Relaxed structures from a DFT study of these cases:
- an As vacancy with added N near the interface of Al2O3 on Ga-terminated GaAs(001)
- an As vacancy near the interface of Al2O3 on Ga-terminated GaAs(001)

They can include metastable forms and reference structures, such as a clean host or a free molecule. Learned potentials proposed many of the starting structures, and made any amorphous part.

A periodic cell (Al56As47Ga56H2NO95, charge +1, net moment 1 μB), relaxed in HSE06:
257
Lattice="11.3358 0 0 0 11.3358 0 -0.0466 0.1965 31.2178" pbc="T T T"
Ga 8.665 8.708 0.148
Ga 8.159 2.751 0.249
O 1.741 4.108 0.229
Ga 2.569 8.839 0.223
Ga 5.795 5.517 0.315
Ga 0.129 11.274 0.308
Ga 5.257 0.487 0.47
Ga 2.86 2.92 0.959
As 9.801 4.313 1.386
As 1.243 7.176 1.47
As 7.052 7.293 1.483
As 4.086 10.084 1.705
As 9.879 10.083 1.736
As 1.325 1.365 1.916
As 6.943 1.487 1.872
As 4.355 4.469 1.95
Ga 8.445 5.771 2.91
Ga 11.207 3 2.99
Ga 2.677 5.875 3.029
Ga 5.597 8.64 2.999
Ga 11.279 8.562 3.047
Ga 8.429 0.073 3.191
Ga 2.77 0.044 3.298
Ga 5.684 2.999 3.329
As 9.824 7.164 4.448
As 9.82 1.603 4.505
As 1.304 4.394 4.455
As 4.138 7.271 4.46
As 6.969 10.005 4.542
As 4.178 1.553 4.619
As 7.112 4.477 4.569
As 1.296 9.963 4.584
Ga 11.229 0.143 5.911
Ga 2.711 2.996 5.944
Ga 11.243 5.797 5.914
Ga 5.568 5.855 5.891
Ga 8.42 8.581 5.913
Ga 5.593 0.129 6.002
Ga 8.45 2.997 5.977
Ga 2.761 8.623 5.981
As 4.157 4.434 7.323
As 9.818 10.05 7.325
As 1.296 1.557 7.355
As 7.005 1.593 7.381
As 9.845 4.406 7.39
As 1.318 7.215 7.367
As 6.971 7.231 7.365
As 4.141 10.066 7.402
Ga 8.419 0.136 8.761
Ga 2.703 0.151 8.81
Ga 5.563 3.031 8.78
Ga 11.229 2.965 8.799
Ga 2.759 5.829 8.782
Ga 8.389 5.811 8.789
Ga 5.576 8.663 8.806
Ga 11.244 8.665 8.784
As 9.799 1.547 10.214
As 4.138 1.601 10.168
As 1.324 4.407 10.155
As 6.963 4.445 10.248
As 4.138 7.272 10.225
As 9.8 7.252 10.182
As 7.003 10.091 10.187
As 1.282 10.081 10.266
Ga 5.576 0.195 11.58
Ga 8.351 2.941 11.635
Ga 2.707 3.001 11.589
Ga 11.249 5.829 11.559
Ga 8.394 8.661 11.63
Ga 11.175 0.156 11.717
Ga 5.578 5.928 11.696
Ga 2.739 8.678 11.704
As 9.849 4.374 12.931
As 1.316 1.605 13.042
As 4.099 4.452 12.969
As 4.22 10.144 13.032
As 6.921 1.563 13.086
As 1.261 7.218 13.053
As 6.937 7.43 13.149
As 9.7 10.073 13.139
Ga 8.414 5.816 14.238
Ga 2.832 0.249 14.437
Ga 5.409 3.011 14.42
Ga 11.21 3.006 14.461
Ga 2.766 5.855 14.46
Ga 11.268 8.733 14.485
Ga 8.072 11.282 14.637
Ga 5.699 9.095 14.762
As 6.957 4.478 15.589
N 6.761 10.4 15.732
As 9.783 1.44 15.771
As 9.903 7.014 15.786
As 4.085 7.417 15.819
As 1.556 10.019 15.774
As 1.398 4.317 15.937
As 4.108 1.656 16.011
Ga 8.209 2.894 16.882
Ga 0.164 0.19 17.009
Ga 5.915 0.259 17
Ga 5.549 5.899 16.988
Ga 0.247 5.931 17.349
Ga 8.416 7.454 17.546
Ga 2.39 2.692 17.617
Ga 2.687 8.553 17.673
O 7.024 1.697 17.82
O 6.692 7.161 17.948
O 0.958 7.64 17.907
H 4.901 4.876 17.979
O 1.277 1.21 18.194
O 11.198 10.341 18.448
O 8.71 3.681 18.451
O 4.953 11.067 18.525
O 4.35 8.276 18.65
O 11.279 5.028 18.927
Al 11.19 8.642 18.866
O 2.837 3.86 18.997
O 9.551 7.824 18.97
O 2.388 9.947 19.162
Al 7.568 2.365 19.459
Al 1.157 11.246 19.55
Al 5.843 7.559 19.579
Al 10.049 3.824 19.686
Al 4.093 9.662 19.75
Al 5.272 0.709 19.919
O 6.406 3.725 20.036
Al 4.403 3.986 20.075
Al 1.402 4.701 20.15
O 4.962 5.991 20.241
O 6.963 0.697 20.265
O 9.163 2.248 20.265
O 1.909 6.546 20.3
O 0.365 3.123 20.37
O 7.386 6.833 20.378
O 6.126 9.229 20.439
O 4.392 2.144 20.546
O 0.063 8.577 20.633
Al 8.903 7.623 20.669
Al 7.251 5.121 20.806
O 10.937 11.251 20.78
O 9.072 4.858 20.875
O 1.902 0.837 20.994
Al 3.499 6.636 21.044
O 4.348 10.97 21.042
O 3.891 8.386 21.141
O 8.781 9.327 21.101
Al 7.361 10.463 21.194
Al 9.762 1.091 21.345
O 3.114 4.591 21.276
Al 0.616 7.029 21.441
Al 10.445 9.772 21.603
Al 3.488 1.083 21.706
Al 0.932 2.15 21.687
O 0.33 5.256 21.662
O 9.919 7.095 22.081
O 8.579 0.211 22.209
Al 5.075 9.189 22.241
Al 10.02 5.211 22.411
O 6.774 5.147 22.517
O 10.78 1.805 22.62
O 2.144 2.742 22.84
O 6.492 10.278 22.823
O 3.563 6.524 22.908
Al 2.981 4.439 23.041
O 1.075 7.64 23.043
O 6.083 7.814 23.035
O 6.687 2.072 23.258
O 9.039 3.816 23.323
Al 5.405 6.131 23.325
O 10.775 9.661 23.334
O 4.018 0.8 23.372
Al 7.248 3.751 23.52
O 4.639 4.351 23.61
O 3.752 9.368 23.565
Al 7.679 0.313 23.749
Al 10.68 7.578 23.85
Al 2.672 7.888 23.806
Al 9.86 2.418 24.005
O 10.654 5.784 24.039
Al 7.165 8.821 24.098
O 1.518 0.654 24.267
Al 5.338 1.566 24.252
Al 3.1 10.867 24.407
Al 0.409 10.636 24.478
Al 1.547 2.551 24.612
O 2.041 4.423 24.574
O 8.268 10.155 24.555
O 8.799 7.78 24.691
O 8.772 1.361 24.836
O 11.167 3.051 24.968
O 1.799 9.65 24.989
O 5.307 6.253 25.075
O 6.438 0.462 25.196
O 6.819 4.181 25.158
Al 5.01 4.421 25.399
Al 10.882 4.768 25.415
O 4.666 2.61 25.475
O 2.347 7.159 25.483
Al 9.507 9.359 25.499
O 11.045 8.154 25.575
O 6.125 8.927 25.615
O 10.633 10.754 25.827
O 4.008 11.376 25.881
Al 2.256 5.437 26.029
Al 1.359 8.447 26.227
O 9.399 5.111 26.336
Al 5.856 7.306 26.335
Al 7.797 1.131 26.412
O 2.029 2.27 26.37
Al 5.658 10.5 26.357
Al 8.965 7.078 26.506
Al 3.703 1.697 26.575
O 3.77 4.835 26.643
Al 7.608 4.55 26.714
O 0.636 5.205 26.746
O 7.343 6.483 26.813
O 7.927 2.761 27.033
O 8.891 8.894 27.091
O 4.615 7.225 27.579
Al 10.54 11.071 27.555
O 6.682 11.476 27.601
O 2.09 9.013 27.749
O 9.075 0.667 27.799
Al 0.862 2.288 27.768
O 6.053 4.512 27.796
O 4.823 9.831 27.828
O 0.695 0.546 28.026
O 10.674 3.148 27.991
O 9.944 6.9 27.998
Al 10.398 5.158 28.095
O 4.351 1.658 28.189
Al 4.509 5.527 28.249
Al 9.014 2.642 28.422
Al 3.746 8.529 28.385
O 11.013 9.689 28.516
O 8.622 4.498 28.737
Al 9.664 8.535 28.758
Al 4.835 11.304 28.755
Al 1.427 10.35 28.913
O 1.866 2.836 29.106
O 3.024 5.388 29.088
Al 7.694 11.45 29.204
Al 6.95 4.858 29.28
O 3.029 11.287 29.28
Al 3.141 1.714 29.508
O 0.092 5.339 29.58
O 5.681 6.027 29.721
O 8.42 9.84 29.706
Al 1.712 4.578 29.77
O 8.289 1.844 29.875
O 3.51 8.491 30.063
O 6.007 11.452 30.073
H 10.769 0.988 30.399
O 9.78 7.726 30.468
O 1.176 10.166 30.702
O 6.913 4.245 30.922
O 3.93 1.98 31.037
Ga 10.856 6.261 31.127

A periodic cell (Al56As47Ga56H2NO95, charge -2), relaxed in HSE06:
257
Lattice="11.3358 0 0 0 11.3358 0 -0.0466 0.1965 31.2178" pbc="T T T"
Ga 8.671 8.707 0.144
Ga 8.171 2.753 0.25
O 1.722 4.079 0.229
Ga 2.582 8.839 0.22
Ga 5.812 5.512 0.309
Ga 0.14 11.272 0.31
Ga 5.268 0.485 0.466
Ga 2.863 2.912 0.962
As 9.811 4.314 1.381
As 1.254 7.176 1.463
As 7.063 7.29 1.478
As 4.099 10.081 1.699
As 9.886 10.08 1.729
As 1.333 1.356 1.918
As 6.952 1.485 1.866
As 4.362 4.467 1.935
Ga 8.455 5.769 2.919
Ga 11.215 2.996 2.995
Ga 2.686 5.871 3.032
Ga 5.606 8.636 3.003
Ga 11.287 8.559 3.05
Ga 8.437 0.07 3.193
Ga 2.78 0.037 3.303
Ga 5.688 2.997 3.327
As 9.835 7.161 4.447
As 9.827 1.598 4.5
As 1.313 4.388 4.45
As 4.148 7.265 4.453
As 6.979 10 4.537
As 4.186 1.549 4.613
As 7.118 4.472 4.564
As 1.305 9.956 4.582
Ga 11.237 0.137 5.918
Ga 11.252 5.79 5.921
Ga 5.574 5.85 5.899
Ga 8.428 8.579 5.922
Ga 5.601 0.126 6.006
Ga 2.719 2.989 5.951
Ga 8.457 2.991 5.981
Ga 2.769 8.613 5.984
As 4.165 4.427 7.321
As 9.825 10.049 7.325
As 1.304 1.548 7.351
As 7.014 1.586 7.376
As 9.852 4.398 7.385
As 1.33 7.204 7.362
As 6.982 7.224 7.362
As 4.153 10.056 7.391
Ga 2.708 0.131 8.807
Ga 8.429 0.143 8.776
Ga 5.572 3.026 8.784
Ga 11.237 2.959 8.805
Ga 2.763 5.817 8.793
Ga 8.393 5.798 8.797
Ga 5.588 8.66 8.809
Ga 11.253 8.653 8.782
As 4.148 1.58 10.146
As 9.806 1.556 10.223
As 1.33 4.392 10.16
As 9.818 7.232 10.168
As 4.153 7.264 10.213
As 7.018 10.084 10.186
As 6.967 4.432 10.252
As 1.288 10.066 10.255
Ga 5.587 0.195 11.574
Ga 2.715 2.966 11.579
Ga 11.249 5.811 11.581
Ga 8.428 8.652 11.62
Ga 11.177 0.146 11.711
Ga 8.372 2.965 11.671
Ga 5.576 5.92 11.7
Ga 2.734 8.646 11.695
As 4.09 4.425 12.944
As 1.309 1.592 13.033
As 9.847 4.398 12.99
As 1.279 7.192 13.046
As 4.197 10.152 12.995
As 6.931 1.556 13.088
As 6.999 7.383 13.118
As 9.761 10.029 13.124
Ga 2.817 0.244 14.426
Ga 5.447 3.061 14.409
Ga 8.535 5.919 14.394
Ga 11.239 3.011 14.483
Ga 2.633 5.68 14.461
Ga 11.245 8.605 14.546
Ga 5.716 9.04 14.6
Ga 8.114 11.247 14.572
As 6.998 4.498 15.622
As 4.202 7.226 15.572
N 6.779 10.312 15.67
As 9.788 1.399 15.75
As 1.59 9.977 15.765
As 4.086 1.711 15.945
As 1.135 4.454 16.05
As 9.643 7.407 15.958
Ga 5.87 0.276 16.884
Ga 8.19 2.837 16.865
Ga 0.141 0.109 16.996
Ga 5.661 5.984 17.045
Ga 2.866 8.239 17.277
Ga 7.838 9.056 17.413
Ga 2.248 2.752 17.525
Ga 11.036 6.418 17.72
O 6.981 1.659 17.794
O 6.524 7.45 17.822
O 1.182 7.682 17.922
H 4.882 5.037 18.051
O 1.205 1.249 18.164
O 4.912 10.999 18.313
O 8.607 3.589 18.476
O 11.08 10.424 18.495
O 4.069 8.287 18.719
O 11.158 4.95 18.883
Al 0.378 8.832 19.049
O 2.737 3.729 19.092
O 10.282 7.593 19.112
O 1.962 9.955 19.423
Al 7.462 2.325 19.45
Al 6.017 7.682 19.515
Al 0.963 11.43 19.585
Al 9.896 3.812 19.71
Al 5.261 0.361 19.808
Al 3.511 9.391 19.934
Al 4.36 3.616 20.043
O 6.267 3.7 20.026
Al 1.221 4.66 20.02
O 7.595 6.889 20.166
O 6.92 0.556 20.254
O 4.412 1.861 20.44
O 9.005 2.258 20.367
O 0.232 3.07 20.364
O 5.272 6.254 20.381
O 1.963 6.374 20.353
Al 9.148 7.582 20.46
O 6.147 9.169 20.567
Al 7.037 5.282 20.716
O 10.897 11.317 20.842
O 8.977 4.866 20.887
O 0.31 8.683 20.868
O 1.854 0.921 21.023
Al 3.623 6.459 21.017
O 8.888 9.28 21.014
O 4.211 10.746 20.975
Al 7.433 10.37 21.181
O 3.53 4.547 21.309
O 3.716 8.264 21.299
Al 9.706 1.123 21.394
Al 0.652 6.996 21.468
Al 3.483 0.918 21.622
O 0.306 5.2 21.639
Al 10.489 9.78 21.63
Al 0.889 2.216 21.724
O 10.007 7.101 22.055
O 8.583 0.145 22.234
Al 5.088 9.137 22.187
Al 9.972 5.223 22.369
O 6.765 5.182 22.498
O 10.747 1.825 22.669
O 2.092 2.86 22.84
O 6.505 10.246 22.84
Al 3.087 4.445 23.044
O 3.591 6.398 22.954
O 1.115 7.557 23.108
O 6.059 7.799 23.081
O 6.695 2.074 23.238
O 4.019 0.789 23.314
O 9.019 3.835 23.343
Al 5.436 6.106 23.349
O 10.76 9.665 23.395
Al 7.228 3.773 23.476
O 3.762 9.356 23.588
Al 7.658 0.306 23.741
O 4.716 4.27 23.688
Al 2.74 7.826 23.749
Al 10.71 7.568 23.826
Al 9.841 2.458 24.039
O 10.634 5.778 24.026
Al 7.146 8.843 24.09
O 1.531 0.7 24.243
Al 5.322 1.603 24.209
Al 3.101 10.861 24.393
Al 0.412 10.691 24.48
Al 1.554 2.606 24.599
O 2.102 4.445 24.596
O 8.243 10.174 24.601
O 8.807 7.795 24.685
O 8.759 1.369 24.843
O 11.173 3.076 24.992
O 1.785 9.72 25.025
O 5.325 6.229 25.109
O 6.411 0.481 25.18
O 6.861 4.176 25.157
Al 10.909 4.798 25.405
O 4.694 2.588 25.511
Al 5.052 4.4 25.457
O 2.407 7.187 25.488
Al 9.534 9.371 25.455
O 11.058 8.132 25.582
O 6.124 8.929 25.63
O 10.636 10.777 25.83
O 3.996 11.371 25.873
Al 2.294 5.465 26.027
Al 1.381 8.461 26.193
O 9.432 5.119 26.349
Al 5.877 7.308 26.341
Al 5.652 10.511 26.333
Al 7.785 1.144 26.394
O 2.033 2.274 26.366
Al 9 7.109 26.487
Al 3.697 1.68 26.57
Al 7.646 4.564 26.698
O 3.783 4.835 26.684
O 0.663 5.234 26.744
O 7.379 6.5 26.815
O 7.94 2.767 27.042
O 8.931 8.919 27.078
O 4.635 7.231 27.592
Al 10.535 11.065 27.553
O 6.678 11.487 27.59
O 2.092 9.012 27.746
O 9.073 0.668 27.807
Al 0.869 2.287 27.755
O 6.077 4.526 27.781
O 4.825 9.842 27.819
O 0.694 0.548 28.024
O 10.689 3.152 27.995
O 9.954 6.91 28
Al 10.419 5.172 28.084
O 4.352 1.661 28.185
Al 4.529 5.535 28.263
Al 9.03 2.643 28.423
Al 3.75 8.541 28.372
O 11.019 9.7 28.534
O 8.648 4.503 28.745
Al 9.674 8.542 28.749
Al 4.849 11.313 28.743
Al 1.43 10.351 28.906
O 1.873 2.836 29.097
O 3.072 5.372 29.15
Al 7.706 11.455 29.189
Al 6.976 4.863 29.268
O 3.034 11.288 29.27
Al 3.145 1.712 29.504
O 0.116 5.351 29.57
O 5.717 6.039 29.715
O 8.421 9.84 29.697
Al 1.726 4.572 29.775
O 8.301 1.847 29.875
O 3.519 8.494 30.052
O 6.017 11.457 30.063
H 10.784 0.985 30.396
O 9.789 7.73 30.462
O 1.191 10.169 30.698
O 6.917 4.234 30.905
O 3.936 1.977 31.03
Ga 10.868 6.264 31.123
